We ran r2SCAN+U on ZnFe2(AsO4)2(OH)2 in No. 14 and found that its crystal density is 4.32 g/cc and its ΔE vs. competing phases is -14 meV atom⁻¹.
We ran r2SCAN+rVV10 on GaThTe3 in No. 148 and found that its average volume per atom is 35.8 A^3/atom.
When MnCo in Pm-3m is calculated with DFT-r2SCAN, the average volume per atom is 11.5 A^3/atom.
We ran DFT-r2SCAN on NaCaReO5 in No. 129 and found that its ΔHf is -2.32 eV atom⁻¹.
We ran r2SCAN+U on V2Mo3O12 in P1 and found that its net spin moment is 0.00 μ_B/atom.
We ran DFT-r2SCAN on Hf4TaCu3Tl in No. 63 and found that its ΔHf is -0.06 eV atom⁻¹.
We ran DFT-r2SCAN on Ta7Nb12N20 in No. 187 and found that its shear modulus G is 227 GPa and its elastic modulus (E) is 556 GPa.
We ran DFT-HSE06 on MgAl3SiO6(BO3) in No. 62 and found that its computed band gap Eg is 6.75 eV.
We ran DFT-r2SCAN on LaIr2Al9 in No. 191 and found that its crystal density is 5.66 g/cc, its ΔE vs. competing phases is 70 meV atom⁻¹, its atomisation energy per atom is 4.80 eV atom⁻¹ and its D(EF) is 0.23 per eV per atom.
We ran r2SCAN+rVV10 on CuBTe in Fm-3 and found that its average volume per atom is 22.2 A^3/atom.
When Cu3O2(O2) in No. 2 is calculated with r2SCAN+U+rVV10, the largest atomic magnetic moment is 0.64 Bohr magnetons, the Js is 0.00 T and the magnetic energy difference ΔE = E_other − EFM (lowest-energy other order) is -47 meV per magnetic atom.
When a Ta3W5Mo4(201) slab in No. 12 is calculated with DFT-PBEsol, the surface formation energy is 3.56 J/m2.